compound	symmetry	case	functional	total energy per atom referenced to zero strain [meV atom⁻¹]	average in-plane normal stress (+ tensile, − compressive) [GPa]
tetragonal Ti4NbN5	I4/m	+3% biaxial strain in (001), no Poisson relaxation	GFN1-xTB (tight binding)	25.71	13.51
HfZr2TiO8	P2/m	+2% biaxial strain in the (001) plane	DFT (PBEsol)	8.829	5.852
monoclinic In2GaAl3N6	Cm	(001) biaxial strain, ε = +1.5%	DFT (PBEsol)	4.990	4.442
monoclinic In2GaAlO6	Cm	(001) biaxial strain, ε = -2%	SevenNet-0 (machine-learned potential)	6.084	-4.155